Calculated properties

Q: What does HSE06 on r2SCAN geometries give for an O atom (bonded to 1 In, 1 Ga and 1 Zn; 2.75 Å from the defect) at interstitial H (charge -1; as a hydroxyl; nearest metals Zn at 2.2 Å, In at 2.6 Å, Ga at 2.6 Å, In at 2.7 Å and In at 2.8 Å) in amorphous InGaZnO4 (cooled at 3 K/ps) (remark: such values missed their lab check; a learned potential made the glass; metals trap two of the electrons, and in HSE06 such forms are almost never as stable as charge +1; includes a lasting rearrangement of the glass)?
A: The ¹⁷O NMR quadrupolar coupling parameter C_Q is 4.30 MHz.